[r²SCAN] AgTi4S8 [C2/m]: electrons per atom (filled shells, Ag 4d) = 9.7, band centre from the Fermi level (filled shells, Ag 4d) = -4.24 eV, electrons per atom (filled shells, Ti 3d) = 2.7, band centre from the Fermi level (filled shells, Ti 3d) = -3.65 eV, electrons per atom (filled shells, S 3p) = 4.6, band centre from the Fermi level (filled shells, S 3p) = -3.65 eV
[r²SCAN] Cs₂ThF₆ [Immm]: electrons per atom (filled shells, F 2p) = 5.6, band centre from the valence band top (filled shells, F 2p) = -0.96 eV
[r²SCAN+U] Mn₂O₃Br [Pnma]: electrons per atom (filled shells, Mn 3d) = 4.9, band centre from the valence band top (filled shells, Mn 3d) = -4.34 eV, electrons per atom (filled shells, O 2p) = 4.9, band centre from the valence band top (filled shells, O 2p) = -3.85 eV, electrons per atom (filled shells, Br 4p) = 5.3, band centre from the valence band top (filled shells, Br 4p) = -2.53 eV
[r²SCAN+U] Na₂CuInF₇ [Pnma]: electrons per atom (filled shells, F 2p) = 5.7, band centre from the valence band top (filled shells, F 2p) = -2.76 eV
[r²SCAN] CaMg3Ni2 [P6/mmm]: electrons per atom (filled shells, Ni 3d) = 9.2, band centre from the Fermi level (filled shells, Ni 3d) = -1.41 eV
[r²SCAN+U] KGaPu2Cl8 [P2/m]: electrons per atom (filled shells, Pu 5f) = 5.2, band centre from the valence band top (filled shells, Pu 5f) = -0.53 eV, electrons per atom (filled shells, Cl 3p) = 5.4, band centre from the valence band top (filled shells, Cl 3p) = -2.59 eV
[r²SCAN+rVV10] K₃Np₂PuS₆ [C2/m]: electrons per atom (filled shells, K 3p) = 6.0, band centre from the valence band top (filled shells, K 3p) = -14.42 eV, electrons per atom (filled shells, Np 6d) = 1.9, electrons per atom (filled shells, Np 5f) = 4.1, band centre from the valence band top (filled shells, Np 5f) = -0.65 eV, electrons per atom (filled shells, Pu 6d) = 2.0
[r²SCAN] Ti₅VGa₂ [P4̄m2]: electrons per atom (filled shells, Ga 4p) = 2.8, band centre from the Fermi level (filled shells, Ga 4p) = -2.57 eV
[r²SCAN] LaNiRhGaSb [P4/nmm]: electrons per atom (filled shells, Rh 4d) = 8.5, band centre from the Fermi level (filled shells, Rh 4d) = -2.49 eV, electrons per atom (filled shells, Ga 4s) = 1.2, band centre from the Fermi level (filled shells, Ga 4s) = -6.80 eV, electrons per atom (filled shells, Ga 4p) = 1.9, band centre from the Fermi level (filled shells, Ga 4p) = -3.08 eV
[r²SCAN] La₈RuSn₂ [C2/m]: electrons per atom (filled shells, La 5d) = 2.3, band centre from the Fermi level (filled shells, La 5d) = -1.50 eV, electrons per atom (filled shells, La 4f) = 0.2, band centre from the Fermi level (filled shells, La 4f) = -1.21 eV, electrons per atom (filled shells, Ru 4d) = 7.3, band centre from the Fermi level (filled shells, Ru 4d) = -2.25 eV
[r²SCAN] Sc2CS [R-3m]: electrons per atom (filled shells, Sc 3d) = 1.7, electrons per atom (filled shells, C 2p) = 3.5, band centre from the Fermi level (filled shells, C 2p) = -1.55 eV, electrons per atom (filled shells, S 3p) = 4.8, band centre from the Fermi level (filled shells, S 3p) = -3.86 eV
[r²SCAN+rVV10] C₁₃H₁₅BrNO₅Re [P1̄]: electrons per atom (filled shells, C 2p) = 2.7, band centre from the valence band top (filled shells, C 2p) = -5.25 eV, electrons per atom (filled shells, O 2p) = 4.5, band centre from the valence band top (filled shells, O 2p) = -5.35 eV, electrons per atom (filled shells, Br 4p) = 5.6, band centre from the valence band top (filled shells, Br 4p) = -1.21 eV
[r²SCAN] Pd₆AlSe₂ [I4mm]: electrons per atom (filled shells, Pd 4d) = 9.2, band centre from the Fermi level (filled shells, Pd 4d) = -2.96 eV, electrons per atom (filled shells, Al 3p) = 2.0, band centre from the Fermi level (filled shells, Al 3p) = -4.02 eV, electrons per atom (filled shells, Se 4p) = 4.3, band centre from the Fermi level (filled shells, Se 4p) = -4.34 eV
[r²SCAN] Hf3Zr3GeSb2 [P-62m]: electrons per atom (filled shells, Ge 4p) = 3.0, band centre from the Fermi level (filled shells, Ge 4p) = -3.42 eV, electrons per atom (filled shells, Sb 5s) = 1.4, band centre from the Fermi level (filled shells, Sb 5s) = -10.78 eV, electrons per atom (filled shells, Sb 5p) = 3.6, band centre from the Fermi level (filled shells, Sb 5p) = -4.17 eV
[r²SCAN] SmCu₂In [Fm3̄m]: electrons per atom (filled shells, In 5p) = 2.6, band centre from the Fermi level (filled shells, In 5p) = -2.35 eV
[r²SCAN+rVV10] CmOBr [P4/nmm]: electrons per atom (filled shells, Cm 6d) = 1.2, band centre from the valence band top (filled shells, Cm 6d) = -3.02 eV, electrons per atom (filled shells, Cm 5f) = 7.1, band centre from the valence band top (filled shells, Cm 5f) = -1.13 eV, electrons per atom (filled shells, O 2p) = 4.8, band centre from the valence band top (filled shells, O 2p) = -2.66 eV